Simulation summary

[DD-PBE0 on HSE06 geometries] diamond cubic Si (Fd-3m), Ti on Si's site, charge -1, spin 1/2, about D2d symmetry, nucleus: Si with 4 Si at 2.36 Å, 6.66 Å from the atom with the most spin, mean of 8 alike (remark: sensitive to the k-mesh): net spin on the atom (in its Voronoi cell) = 0.001 electrons
[DD-PBE0 on HSE06 geometries] sinoite (Si2N2O), V_N-F_O, charge +1, spin 1/2, about C1 symmetry, nucleus: Si with 2 N at 1.72 to 1.73 Å, 2.65 Å from the atom with the most spin (remark: this charge is never the stable one): net spin on the atom (in its Voronoi cell) = 0.191 electrons
[r2SCAN on HSE06 geometries] zinc blende InP (F-43m), In_i defect, charge +2, spin 1/2, about Td symmetry, nucleus: P with 4 In at 2.52 to 2.57 Å, 4.96 Å from the atom with the most spin, mean of 12 alike: net spin on the atom (in its Voronoi cell) = 0.003 electrons
[r2SCAN on HSE06 geometries] beta-Si3N4 (P63/m), Ta_i defect, charge -2, spin 1/2, about C1 symmetry, nucleus: Si with 4 N at 1.73 to 1.76 Å, 3.51 Å from the atom with the most spin (remark: a lower, rearranged state exists): net spin on the atom (in its Voronoi cell) = 0.005 electrons
[r2SCAN on HSE06 geometries] 4H-SiC, V_C-P_C, 4H polytype, charge 0, spin 1/2, on the hexagonal site of C and the quasi-cubic site of C, about Cs symmetry, nucleus: Si with 2 C at 1.95 Å, 1 P at 2.26 Å and 1 Si at 2.37 Å, 2.83 Å from the atom with the most spin (remark: this charge is never the stable one): net spin on the atom (in its Voronoi cell) = 0.115 electrons
[PBEsol on HSE06 geometries] m-HfO2, N_O-N_O, charge +1, spin 1/2, on the O site with 3 Hf at a mean 2.08 Å and the O site with 3 Hf at a mean 2.08 Å, about C1 symmetry, nucleus: Hf with 6 O at 2.05 to 2.25 Å and 1 N at 2.19 Å, 2.19 Å from the atom with the most spin: net spin on the atom (in its Voronoi cell) = 0.010 electrons
[DD-PBE0 on HSE06 geometries] zinc-blende SiGe (F-43m), B on Si's site next to a vacancy of Si, an ordered alloy, charge 0, spin 1/2, about Cs symmetry, nucleus: Ge with 3 Si at 2.40 to 2.41 Å, with the most spin: net spin on the atom (in its Voronoi cell) = 0.348 electrons
[DD-PBE0 on HSE06 geometries] indium gallium zinc oxide InGaZnO4 (P2/m), Li_Zn-F_O, Ga and Zn ordered in rows, charge +1, spin 1/2, on the O site with 3 In and 1 Zn at a mean 2.12 Å, about Cs symmetry, nucleus: In with 6 O at 2.14 to 2.24 Å, 4.58 Å from the atom with the most spin, mean of 2 alike: net spin on the atom (in its Voronoi cell) = 0.000 electrons